Simulation summary

| Formula | Symmetry | Theory | Result |
|---|---|---|---|
| Ba$_{2}$N$_{2}$S | C2/c | r2SCAN+rVV10 | ⟨V$_{Bader}$⟩(Ba) 26.7 Å^3; ⟨V$_{Bader}$⟩(N) 16.2 Å^3; ⟨V$_{Bader}$⟩(S) 35.1 Å^3 |
| Fe6SiB2 | Immm | r²SCAN | ⟨V$_{Bader}$⟩(Fe) 10.2 Å^3; ⟨V$_{Bader}$⟩(Si) 12.4 Å^3; ⟨V$_{Bader}$⟩(B) 8.0 Å^3 |
| LaNiZnAl | R3m | r²SCAN | ⟨V$_{Bader}$⟩(La) 24.8 Å^3; ⟨V$_{Bader}$⟩(Ni) 21.7 Å^3; ⟨V$_{Bader}$⟩(Zn) 20.4 Å^3; ⟨V$_{Bader}$⟩(Al) 13.4 Å^3 |
| Na$_{4}$La$_{3}$ScTe$_{8}$ | R$\bar{3}$m | r2SCAN+rVV10 | ⟨V$_{Bader}$⟩(Na) 10.3 Å^3; ⟨V$_{Bader}$⟩(La) 23.3 Å^3; ⟨V$_{Bader}$⟩(Sc) 12.6 Å^3; ⟨V$_{Bader}$⟩(Te) 50.2 Å^3 |
| YZnGa | P63/mmc | r²SCAN | ⟨V$_{Bader}$⟩(Y) 16.4 Å^3; ⟨V$_{Bader}$⟩(Zn) 19.7 Å^3; ⟨V$_{Bader}$⟩(Ga) 24.2 Å^3 |
| K$_{3}$LuCl$_{6}$ | R$\bar{3}$ | r2SCAN+rVV10 | ⟨V$_{Bader}$⟩(K) 21.8 Å^3; ⟨V$_{Bader}$⟩(Lu) 13.1 Å^3; ⟨V$_{Bader}$⟩(Cl) 36.1 Å^3 |
| Au$_{5}$Zn$_{3}$ | Cmmm | r²SCAN | ⟨V$_{Bader}$⟩(Au) 19.1 Å^3; ⟨V$_{Bader}$⟩(Zn) 11.4 Å^3 |
| NaAcF$_{4}$ | P4/mmm | r²SCAN | ⟨V$_{Bader}$⟩(Na) 9.0 Å^3; ⟨V$_{Bader}$⟩(Ac) 21.1 Å^3; ⟨V$_{Bader}$⟩(F) 16.5 Å^3 |
| BaZn$_{2}$ | Imma | r²SCAN | ⟨V$_{Bader}$⟩(Ba) 28.3 Å^3; ⟨V$_{Bader}$⟩(Zn) 24.5 Å^3 |
| ordered Ba$_{0.8}$Ca$_{0.2}$F$_{2}$ | I4/m | r²SCAN | ⟨V$_{Bader}$⟩(Ba) 23.9 Å^3; ⟨V$_{Bader}$⟩(Ca) 12.4 Å^3; ⟨V$_{Bader}$⟩(F) 16.1 Å^3 |
| Y$_{5}$RuPd$_{2}$ | Pbam | r²SCAN | ⟨V$_{Bader}$⟩(Y) 18.1 Å^3; ⟨V$_{Bader}$⟩(Ru) 36.9 Å^3; ⟨V$_{Bader}$⟩(Pd) 35.3 Å^3 |
| Rb$_{3}$Na$_{2}$NpO$_{6}$ | C2/m | r²SCAN | ⟨V$_{Bader}$⟩(Rb) 23.3 Å^3; ⟨V$_{Bader}$⟩(Na) 8.9 Å^3; ⟨V$_{Bader}$⟩(Np) 13.4 Å^3; ⟨V$_{Bader}$⟩(O) 16.8 Å^3 |